crystal & symmetry & system & theory & remark & result \\
\hline
BaNi4O8 & R-3m & magnesium at the nickel position (Mg_{Ni}) (site 2 of 2), 1 out of 8 & GGA-PBEsol & - & average DOS within approximately ±0.4 eV of the Fermi level 0.452 states/eV per atom; spin polarization ratio near the Fermi energy 30.39 %; net spin magnetic moment per cell 1.956 Bohr magnetons; maximum site-projected spin moment 0.686 Bohr magnetons \\
V12GeAs3 & Fm-3 & - & r²SCAN & - & average DOS within approximately ±0.4 eV of the Fermi level 0.868 states/eV per atom; V3Ge–V3As mixing energy (Pm-3n endmembers as reference) -4.124 meV/atom \\
Hf2Ta2CN3 & P-3m1 & molybdenum at the tantalum position (Mo_{Ta}), 1 out of 8 & r²SCAN & - & average DOS within approximately ±0.4 eV of the Fermi level 0.292 states/eV per atom \\
HfNbTi3C5 & R3m & neutral Ti-on-Nb antisite, 40-atom cell & r²SCAN & - & average DOS within approximately ±0.4 eV of the Fermi level 0.187 states/eV per atom \\
hexagonal tungsten monocarbide & P-6m2 & - & r²SCAN & - & average DOS within approximately ±0.4 eV of the Fermi level 0.144 states/eV per atom \\
La3Ga3Al & P-1 & neutral vacant lanthanum site (Vac_{La}) (next to 2 Al, 6 Ga and 4 La), 28-atom supercell & SG4 & - & average DOS within approximately ±0.4 eV of the Fermi level 0.718 states/eV per atom \\
Mg3Y3AuCu2 & P31m & - & r2SCAN+D3(BJ) & - & average DOS within approximately ±0.4 eV of the Fermi level 0.802 states/eV per atom \\
Hf2Ge & I4/mcm & - & r2SCAN+SOC & - & average DOS within approximately ±0.4 eV of the Fermi level 0.417 states/eV per atom \\
Ag4Cu & P4/mmm & magnesium at the silver position (Mg_{Ag}) (site 5 of 5), 12.5% Mg substitution & r2SCAN+SOC & - & average DOS within approximately ±0.4 eV of the Fermi level 0.269 states/eV per atom \\
SnMoSe4 & Cm & neutral vacant tin site (Vac_{Sn}), 36-atom supercell & r²SCAN & - & average DOS within approximately ±0.4 eV of the Fermi level 0.471 states/eV per atom \\
Pt2CuAl & P4/mmm & neutral antisite aluminum on the platinum sublattice (Al_{Pt}), 32-atom supercell & optB88-vdW & - & average DOS within approximately ±0.4 eV of the Fermi level 0.258 states/eV per atom \\
TiTa2Mo6 & P-31m & manganese at the molybdenum position (Mn_{Mo}), 1 out of 18 & r²SCAN & - & average DOS within approximately ±0.4 eV of the Fermi level 0.648 states/eV per atom \\
Sn5Ge2Si5 & Pm & Pb substituting for Sn (next to 1 Ge and 3 Sn), 1 in 10 & GGA-PBEsol & - & average DOS within approximately ±0.4 eV of the Fermi level 0.155 states/eV per atom \\
Nb2VO6 & P4_2/mnm & - & HSE06 & not the ground state & average DOS within approximately ±0.4 eV of the Fermi level 0.061 states/eV per atom; spin polarization ratio near the Fermi energy 89.78 %; maximum site-projected spin moment 2.169 Bohr magnetons \\
ordered ScP0.5As0.5 & P4/mmm & neutral antisite arsenic on the phosphorus sublattice (As_{P}), 32-atom supercell & HISS & - & average DOS within approximately ±0.4 eV of the Fermi level 0.056 states/eV per atom \\
Co5GaB2 & Immm & - & HSE06 & doubtful: it relaxed to a cell whose proportions differ from the given one's by over 8% & average DOS within approximately ±0.4 eV of the Fermi level 0.179 states/eV per atom; spin polarization ratio near the Fermi energy 3.75 %; maximum site-projected spin moment 2.169 Bohr magnetons \\